DFT results

scalar-relativistic MP2 run on Se–Os pair (neutral atoms, isolated), lowest-lying state found, measured from the free-atom dissociation limit (remark: not checked against measurements) finished: interaction potential at an internuclear distance of 0.5 Å = 3055.9 eV, interaction potential at an internuclear distance of 0.6 Å = 1593.6 eV, interaction potential at an internuclear distance of 0.7 Å = 888.2 eV, interaction potential at an internuclear distance of 0.8 Å = 527.2 eV, interaction potential at an internuclear distance of 0.9 Å = 324.5 eV, interaction potential at an internuclear distance of 1 Å = 202.9 eV
DD-PBE0 run on interstitial O in a-InGaZnO4 cooled at a rate of 270 K ps⁻¹, at a site where it rests at charge 0 as a peroxide ion, with O bonded to Zn at 2.02 Å, Ga at 2.06 Å, and O bonded to Ga at 1.98 Å, Zn at 2.03 Å, Fermi level at the conduction band minimum, against ½O2 (remark: a learned potential made the glass; not checked against measurements, and a related check on crystals missed; one site in one model; includes a lasting rearrangement of the glass) finished: defect formation energy E^f[X^q] for q = 0 = 0.55 eV, defect formation energy E^f[X^q] for q = -2 = -2.74 eV
r2SCAN+rVV10//rev-vdW-DF2 run on SiCl2F adsorption on Si-terminated MnP-type RhSi(011), axes ordered b < a < c (remark: the same calculation in rev-vdW-DF2 missed its lab check; some starts fell apart, so it may be short-lived) finished: formation energy with HF(g), SiH4(g), HCl(g) and H2(g) as reference species = -4.27 eV
harmonic transition-state theory on RPBE//rev-vdW-DF2 run on the reaction CH3CH2CH3* → CH3CH2CH2* + H* on Mo(321) finished: log10 of the reverse rate constant in s⁻¹ at 300 °C, per site at unit coverages = 0.6, log10 of the reaction probability per incident gas molecule at 300 °C = -10.1
HSE06 hybrid DFT run on diamond cubic silicon [Fd-3m], pair made of the C interstitial and a substitutional Pt impurity, charge -1, spin 1/2, about Cs symmetry, nucleus: Si with 1 C at 1.81 Å and 3 Si at 2.34 to 2.42 Å, 1.81 Å from the atom with the most spin finished: local spin population from Voronoi analysis = 0.009 electrons, spin-up minus spin-down s occupation in the atom's PAW sphere = -0.004 electrons, N_p↑ − N_p↓ in the atom's PAW sphere = -0.013 electrons, d-orbital spin population in the atom's PAW sphere = 0.012 electrons
r2SCAN ΔSCF on r2SCAN+rVV10 geometries run on adsorbate-free Cu (111) facet, O atom (bonded to 2 O) of intact adsorbed O3, surface coverage 1.14 nm⁻² (remark: not checked against measurements; at best metastable, as a reacted form is lower) finished: core-level O 1s binding-energy shift (relative to O bonded to 2 O in gaseous O3, after adding the adsorbate-free surface's work function) = -10.23 eV, initial-state part of the O 1s shift (relative to O bonded to 2 O in gaseous O3, after adding the adsorbate-free surface's work function) = -5.09 eV, final-state (screening) part of the O 1s shift (relative to O bonded to 2 O in gaseous O3, after adding the adsorbate-free surface's work function) = -5.14 eV
PBEsol ΔSCF on r2SCAN+rVV10 geometries run on α-cristobalite SiO2(101) surface with 4.9 single silanol groups per nm², O atom (in Cl2HOZr; bonded to H and Zr; donating an H bond to O) of the adsorbed product of the step O-ZrCl3* + H2O → O-ZrCl2(OH)* + HCl (earlier: ZrCl4 binds at O-H and loses Cl as HCl), surface coverage 0.61 nm⁻² (remark: its lab check passed, but had no case like this; the product may have lower forms) finished: O 1s XPS peak position on a binding-energy scale zeroed at the adsorbate-free surface's vacuum level and calibrated with one measured line = 536.94 eV, binding energy offset of the oxygen 1s photoemission peak from the substrate's own peak = -1.00 eV
optB88-vdW//r2SCAN+rVV10 run on hydroxylated monoclinic ZrO2(-111), with 4.5 bridging OH per nm², reaction HfCp(OMe)3 → Hf(C5H5)(OMe)2* + OMe* (with one of the surface's OH pulled off it and onto the Hf; HfCp(OMe)3 = (cyclopentadienyl)trimethoxohafnium), 1.33 nm² cell (remark: r2SCAN+rVV10 missed its lab check on barriers) finished: apparent activation energy relative to the separated reactants = -2.16 eV
harmonic transition-state theory on rev-vdW-DF2 run on the reaction hfac* + HCOOH* → Hhfac* + HCOO* on Ru(0001), Hhfac: hexafluoroacetylacetone (enol), hfac: hexafluoroacetylacetonate (remark: this method missed its lab check on barriers) finished: log10 of the reverse rate constant in s⁻¹ at 300 °C, per site at unit coverages = 7.6
r2SCAN molecular dynamics run on graphite(0001), one impact of a neutral 30 eV Ar atom, incident along the normal, on a line that passes 0.08 Å from C at the top and 1.36 Å from C at the top, slab at 0 K (remark: one trajectory, not a mean) finished: final KE of the retained atoms (t = 162 fs) = 11.30 eV, change in potential energy ΔU at the end of the trajectory, t = 162 fs = 7.27 eV, time-integrated power lost through damping to the surrounding solid at the end of the 162 fs trajectory = 3.97 eV
ωB97M-V/SMD//B3LYP-D4 run on HF-facilitated water attack on cluster-modeled SiO2 (Si(OSiH3)(OH)2-OSiH3) with Si-O bond rupture in an aqueous medium, 3 added explicit waters, c(etchant) = 1 mol/L, along the associative path (remark: this method missed its lab check) finished: largest free energy barrier at 25 °C measured from the reactants or any preceding minimum = 89.9 kJ/mol, common logarithm of the transition-state theory (TST) rate per bond per second in 1 molar etchant at 25 °C = -3.0, log_10 of the second-order transition-state theory rate constant per bond in M⁻¹ s⁻¹ (25 °C, dilute limit) = -3.0
r2SCAN meta-GGA run on amorphous In2O3, O atom (bonded to 4 In; 3.12 Å from the defect) at an O vacancy (charge 0; the missing O was bonded to 4 In; nearest metals In at 2.0 Å, In at 2.0 Å, In at 2.4 Å, In at 2.7 Å and In at 4.0 Å) (remark: not checked against measurements; a learned potential made the glass; it may ionize in a larger cell; with the core hole its sign may differ) finished: initial-state ΔBE(O 1s) vs. the O mean in the defect-free film = 0.18 eV, ΔE_B(O 1s, initial state) with respect to the same site in the defect-free cell = -0.14 eV
optB88-vdW//rev-vdW-DF2 run on elementary step Al(CH3)F* + * → Al(CH3)* + F* on Rh(211) (remark: this method puts whole depositions too far uphill) finished: reaction energy at infinite separation of the adsorbed species = 0.39 eV
HSE06 on r2SCAN geometries run on amorphous In-Ga-Zn oxide (In:Ga:Zn = 5:1:6), O atom (bonded to 2 In, 1 Ga and 1 Zn at 1.98 to 2.34 Å), defect-free, quenched sample 3 (remark: such values missed their lab check; a learned potential made the glass; the sign means little, as η is near 1) finished: ¹⁷O C_Q = 3.10 MHz
r2SCAN+rVV10 run on a free-standing (110) film of 8 cation layers cut from monoclinic (P21/c) HfO2, with 2 H2O taken up on each face per 38 Å² cell (remark: the same calculation in HSE06 missed its lab check; sensitive to the arrangement of H; the k-mesh can miss a band edge) finished: ionisation energy from the bulk band edge (mean of both faces) = 5.74 eV
DD-r2SCAN run on 4H-SiC [P63mc], Al on C's site, in its lowest form at each charge (remark: the same atoms are lower as another defect; not checked against measurements) finished: relaxation volume at charge -1, Fermi level at the top of the valence band = 20.0 Å³, relaxation volume in charge state -1 with the Fermi level at the conduction band minimum = 19.6 Å³, linear strain dependence of the formation energy under in-plane biaxial tension on (001), defect charge -1, Fermi level pinned at the valence band edge = -488 meV/%, first derivative of the defect formation energy with respect to tensile strain, [100] uniaxial stress, q = -1, Fermi level pinned at the top of the valence band = -195 meV/%